1. Ir1 Ni2 Sc4 (R-3m), neutral H interstitial (H_i), vs. pure elements, 28 atoms/cell: rMS-RPBEl (remark: doubtful: it includes the strain energy of another functional's geometry) energy of formation -0.42 eV
2. ordered Zr0.5Ti0.5VSi4 (P1), neutral N interstitial (N_i), vs. pure elements, 36 atoms/cell: r2SCAN+rVV10 (remark: doubtful: it includes the strain energy of another functional's geometry) energy of formation 0.27 eV
3. Ag1 Pd5 (P4/mmm), neutral O interstitial (O_i), supercell of 54 atoms, under palladium-rich conditions: MACE-MPA-0 (machine-learned potential) energy of formation 0.92 eV
4. Al1 As8 B1 Ga6 (Pm), neutral H interstitial (H_i), vs. pure elements, 32 atoms/cell: HSE (remark: doubtful: it includes the strain energy of another functional's geometry) energy of formation 0.41 eV